{"compound": "(11-20)-oriented Cr4AlGeC2 surface", "space_group": "P-6m2", "system": "4.3 Å film", "method": "HSE06", "remark": "doubtful: it includes the strain energy of another functional's geometry", "E_surf [J m-2]": 0.9}
{"compound": "Ag2HgSiSSe3", "space_group": "Cm", "system": "Br_S center, 1 in 4", "method": "AM05", "remark": "doubtful: it includes the strain energy of another functional's geometry", "energy of substitution [eV]": 0.3}
{"compound": "ZrVMn4", "space_group": "F-43m", "method": "r2SCAN", "remark": "doubtful", "lattice parameter along the a axis [angstrom]": 6.958}
{"compound": "Ba2SrPd4Bi3", "space_group": "C222", "system": "Pb substituting for Bi (5-fold site), 1 in 9", "method": "PBEsol", "DOS near EF (about ±0.4 eV) [states/eV per atom]": 0.488}
{"compound": "Zr4InN3", "space_group": "P63/mmc", "system": "P substituting for N (site 2 of 2), 1 in 18", "method": "LDA", "remark": "doubtful: it includes the strain energy of another functional's geometry", "energy of substitution [eV]": 3.1}
{"compound": "hexagonal SrNiO3", "method": "PBEsol", "directionally averaged hole effective mass (harmonic mean) [m₀]": 3.223, "maximum phonon frequency at Γ (simulation cell) [1/cm]": 668.9}
{"compound": "CdHgV2O6", "space_group": "P1", "method": "PET-MAD-S 1.6+D3(BJ) (machine-learned potential)", "atomic volume [Å^3/atom]": 15}
{"compound": "HfTiMoCu", "space_group": "P4mm", "system": "Mo_Hf⁰ center, 32-atom cell", "method": "r2SCAN+SOC", "DOS near EF (about ±0.4 eV) [states/eV per atom]": 0.875}
{"compound": "TiIrZn2", "space_group": "F-43m", "system": "(110) surface, 6.5 Å film", "method": "r2SCAN+SOC", "remark": "doubtful: the cell's symmetry or starting geometry may have kept it from a lower structure", "DOS near EF (about ±0.2 eV) [states/eV per atom]": 0.759}
{"compound": "(010)-oriented Sc6ZnAl5 surface", "space_group": "Cmmm", "system": "7.1 Å film", "method": "PBEsol", "E_surf [J m-2]": 1.5}
{"compound": "(001)-oriented Sc2GaSn3 surface", "space_group": "I41/amd", "system": "7.5 Å film", "method": "HSE06", "vacuum work function [eV]": 4.3}
{"compound": "Fe3PbGe2", "space_group": "P6/mmm", "method": "PBEsol+SOC", "magnetization M [μ_B/atom]": 0.6}
{"compound": "RbKPb2Sb2", "space_group": "Cm", "method": "HSEsol+SOC", "computed band gap [eV]": 0.3}
{"compound": "Hf3Ti2W", "space_group": "Cmmm", "method": "r2SCAN", "DOS near EF (about ±0.4 eV) [states/eV per atom]": 1.334}
{"compound": "NbRu3Ge2", "space_group": "P4/mmm", "system": "(110) surface, 8.5 Å film", "method": "HSE06", "vacuum work function [eV]": 4.5}
{"compound": "AtCl3", "space_group": "Cmc21", "method": "r2SCAN+D3(BJ)", "remark": "doubtful: it relaxed to a cell whose proportions differ from the given one's by over 8%", "enthalpy of formation [eV/atom]": -0.6}
{"compound": "La6Co2N", "space_group": "C2/m", "system": "(110) surface, 11.2 Å film", "method": "r2SCAN+rVV10+SOC", "remark": "doubtful: it includes the strain energy of another functional's geometry", "E_surf [J m-2]": 0.8}
{"compound": "Ti3S4Se2", "space_group": "P3m1", "system": "As_Se center (site 2 of 2), 1 in 8", "method": "LDA", "DOS near EF (about ±0.4 eV) [states/eV per atom]": 0.301}
{"compound": "TiFeP", "space_group": "P-62m", "system": "S substituting for P (next to 3 Fe and 6 Ti), 1 in 9", "method": "r2SCAN", "DOS near EF (about ±0.4 eV) [states/eV per atom]": 0.651}
{"compound": "Sc3RuAl2", "space_group": "P4/mmm", "system": "Sc_Al⁰ center, 24-atom cell", "method": "r2SCAN", "remark": "doubtful: the result may have an error that comes from the set-up or the analysis", "average nearest-neighbor outward relaxation at the defect site [angstrom]": 0.021}
{"compound": "Ti3Mo2", "space_group": "R-3m", "method": "MACE-MPA-0 (machine-learned potential)", "enthalpy of formation [eV/atom]": -0.1}
{"compound": "(100)-oriented BaAuSn3 surface", "space_group": "I4mm", "system": "10.0 Å film", "method": "LDA", "computed band gap [eV]": 0.0}
{"compound": "ZrSn3TeS7", "space_group": "Pm", "method": "HSE06+D3(BJ)", "remark": "doubtful: it includes the strain energy of another functional's geometry", "enthalpy of formation [eV/atom]": -0.8}
{"compound": "MgIrCuAl", "space_group": "F-43m", "system": "neutral Al vacancy, 32-atom cell", "method": "r2SCAN", "remark": "doubtful", "DOS near EF (about ±0.4 eV) [states/eV per atom]": 0.301}